GGA-PBEsol predicts that Ta2Be in No. 140 has a (ρλ)_c of 7.206 10⁻¹⁶ Ω m².
RPBE predicts that hexagonal TiB2 has a (ρλ)_c of 27.71 10⁻¹⁶ Ω m².
r²SCAN predicts that NbSiAs in No. 129 has a (ρλ)_c of 71.72 10⁻¹⁶ Ω m².
r²SCAN gives LaRh2Si2 in No. 139 (on the lattice of LaCu2Si2) a (ρλ)_c of 11.68 10⁻¹⁶ Ω m².
revPBE+D3(BJ) predicts that hcp Zn has a (ρλ)_c of 7.551 10⁻¹⁶ Ω m².
GGA-PBEsol gives β-LiAl in Fd-3m (+1.5% uniaxial strain along [111]) a (ρλ)_c of 25.25 10⁻¹⁶ Ω m², an energy relative to the unstrained structure of 1.142 meV/atom and a uniaxial stress σ (positive in tension) of 1.618 GPa.
GGA-PBEsol gives LiZnGe in No. 186 a (ρλ)_c of 6.350 10⁻¹⁶ Ω m².
r²SCAN predicts that gamma TiAl (1 + 1 superlattice) has a (ρλ)_c of 10.63 10⁻¹⁶ Ω m².
r²SCAN predicts that AuCu3-type YIn3 in No. 221 (-4.5% biaxial strain in the (001) plane, other dimensions held) has a (ρλ)_c of 12.83 10⁻¹⁶ Ω m², an energy relative to the unstrained structure of 53.31 meV/atom and a mean in-plane normal stress in the tension-positive convention of -8.287 GPa.
r²SCAN gives hcp Cd a (ρλ)_c of 12.05 10⁻¹⁶ Ω m².
GGA-PBEsol predicts that BaAg2As2 in No. 139 (on the lattice of BaPd2As2) has a (ρλ)_c of 18.07 10⁻¹⁶ Ω m².
GGA-PBEsol predicts that BaSn5 in No. 191 has a (ρλ)_c of 13.95 10⁻¹⁶ Ω m².
GGA-PBEsol gives TaMo in No. 123 (3 + 3 superlattice) a (ρλ)_c of 10.86 10⁻¹⁶ Ω m².
DFT-LDA gives Be in P63/mmc a (ρλ)_c of 25.60 10⁻¹⁶ Ω m².
GGA-PBEsol gives L10 NiCu a (ρλ)_c of 8.669 10⁻¹⁶ Ω m².
r²SCAN gives Ni2Ga3 in No. 164 a (ρλ)_c of 18.20 10⁻¹⁶ Ω m².
r²SCAN predicts that LaNi2Si2 in No. 139 has a (ρλ)_c of 10.78 10⁻¹⁶ Ω m².
r²SCAN gives hcp Y in P63/mmc a (ρλ)_c of 6.378 10⁻¹⁶ Ω m².
GGA-PBEsol gives Li3Ga2 in R-3m a (ρλ)_c of 17.92 10⁻¹⁶ Ω m².
BLYP gives CuPt in No. 187 a (ρλ)_c of 15.20 10⁻¹⁶ Ω m².
GGA-PBEsol gives IrCuAl4 in I422 a (ρλ)_c of 15.75 10⁻¹⁶ Ω m².
GGA-PBEsol gives SrZn5 in No. 191 (on the lattice of LaZn5) a (ρλ)_c of 11.10 10⁻¹⁶ Ω m².
GGA-PBEsol gives AgAl in No. 164 a (ρλ)_c of 16.12 10⁻¹⁶ Ω m².
GGA-PBEsol gives AuAg2Sn in No. 187 a (ρλ)_c of 12.22 10⁻¹⁶ Ω m², a Poisson's ratio (Hill) of 0.442, a longitudinal wave velocity of the polycrystalline aggregate of 3.120 km s⁻¹, a vt (polycrystal) of 1.008 km s⁻¹ and a Debye temperature from elastic wave velocities of 128.5 K.
r²SCAN predicts that Li3In2 in R-3m has a (ρλ)_c of 22.24 10⁻¹⁶ Ω m².
GGA-PBEsol predicts that Na2PdH2 in No. 139 has a (ρλ)_c of 563.2 10⁻¹⁶ Ω m².
GGA-PBEsol gives InZnSb in No. 129 a (ρλ)_c of 26.97 10⁻¹⁶ Ω m².
r²SCAN gives HfNbTiN3 in No. 107 a (ρλ)_c of 87.73 10⁻¹⁶ Ω m².
GGA-PBEsol gives HfVMoC2 in No. 160 (on the lattice of TiVMoC2) a (ρλ)_c of 14.46 10⁻¹⁶ Ω m².
GGA-PBEsol predicts that Zn3In2 in No. 166 (on the lattice of Li3In2) has a (ρλ)_c of 5.942 10⁻¹⁶ Ω m².
r²SCAN predicts that Pt2GeSi in No. 99 has a (ρλ)_c of 21.62 10⁻¹⁶ Ω m².
r²SCAN gives rutile OsO2 (+3% biaxial strain in the (001) plane, other dimensions held) a (ρλ)_c of 19.11 10⁻¹⁶ Ω m², an energy relative to the unstrained structure of 35.27 meV/atom and a mean in-plane normal stress in the tension-positive convention of 16.66 GPa.